Calculated properties

Task: estimate the r²SCAN+rVV10 result for a bilayer of GaSe-type Ga2SSe (S-Ga-Ga-Se from the bottom) sliding from AbbA BaaB to AbbA CbbC stacking (stacking listed bottom to top, anions in uppercase) (remark: not checked against measurements).
Answer: magnitude of the electrostatic potential step across a lone GaSe-type Ga2SSe layer on this lattice 0.216 V, change in the vacuum-to-vacuum electric potential difference, top minus bottom 4.4 mV, 2D switchable OOP polarization (half the absolute change in dipole moment per area) 0.019 pC/m, interlayer binding energy (in AbbA BaaB stacking) 15.06 meV/Å², activation energy for interlayer sliding from AbbA BaaB stacking 14.43 meV per unit cell and sliding barrier per area (out of AbbA BaaB stacking) 1.241 meV/Å²

Task: estimate the PBEsol result for manganese incorporated on the titanium sublattice adjacent to a vacant titanium site (Mn_Ti–Va_Ti) in osbornite (TiN) (lowest-energy state along the hop path) (remark: a rival form or path lies close; not checked against measurements).
Answer: minimum principal component of the elastic dipole tensor (positive = expansive) -11.4 eV, median of the three elastic dipole tensor eigenvalues (positive when the crystal tends to expand) -10.5 eV and elastic dipole tensor, max. principal value (> 0 for expansion) -10.5 eV

Task: estimate the LAK on r²SCAN geometries result for InAlP2 (P-4m2) with Si on 3.12% of the P sites (6.8×10²⁰ cm⁻³) (ordered alloy, periodic array of neutral dopants, at the undoped r2SCAN lattice, no spin-orbit coupling) (remark: not checked against measurements).
Answer: conduction-band shift ΔEc relative to the undoped crystal, aligned at the host cores 0.016 eV, Bloch character retained by the conduction band edge 99 %, silicon character of the conduction band edge 0.8 % and spin splitting at the bottom of the conduction band (E_minority − E_majority) 0.014 eV

Q: What does LDA give for antipolar orthorhombic (Pbca) ZrO₂ doped with 6.25 cat.% Ga, charge-compensated by oxygen vacancies on 1.56% of the O sites (epitaxially strained to the (001) plane of the polar phase at -3% biaxial strain, in its own lowest-energy orientation, single Zr₃₀Ga₂O₆₃ SQS) (remark: not checked against measurements)?
A: The energy referenced to the polar Pca21 film is -67.2 meV per formula unit.

Task: estimate the r2SCAN result for one sulfur atom introduced into the amorphous Ru₅₀Ta₅₀ structure (in one cell, at the most stable site, with nearby atoms Ru 2.33, Ru 2.39, Ta 2.44, Ta 2.46, Ta 2.48, Ru 2.50, Ta 2.76, Ru 2.82 Å away, without zero-point energy) (remark: not checked against measurements; a learned potential made the glass).
Answer: solution energy per atom at the energetically most favourable site, relative to spin-triplet S₂(g) -2.03 eV

Q: What does PBEsol on HSE06 geometries give for calcium incorporated on the aluminum sublattice adjacent to yttrium incorporated on the aluminum sublattice (Ca_Al–Y_Al) in w-AlN (charge +1, spin 1, about Cs symmetry, nucleus: Ca with 5 N at 2.19 to 2.69 Å, part of the defect, 2.21 Å from the atom with the most spin) (remark: the sign means little, as η is near 1)?
A: The ⁴³Ca nuclear quadrupole coupling constant is -2.64 MHz.

Task: estimate the DD-PBE0 result for H_O (one H on an O site) in amorphous In-Sn-Zn oxide with In:Sn:Zn = 1:1:1 (avg. over sites) (remark: a learned potential made the glass; not checked against measurements; leaves out levels buried in the valence band, so may be too shallow; some of its traps are shallow in r2SCAN, and may ionise in a larger cell).
Answer: occupied KS defect level relative to the CBM, charge state -1 -1.32 eV

Q: What does r2SCAN give for a freestanding (112) thin film (t = 1.81 nm) of NbAs (I4₁md) (asymmetric slab of 16 atomic layers, Nb-terminated top surface) (remark: magnetic here, unlike the bulk, perhaps spuriously; functionals differ widely on its moments; another spin state competes; the density wasn't fully converged)?
A: The N(EF) is 0.395 states/(eV atom).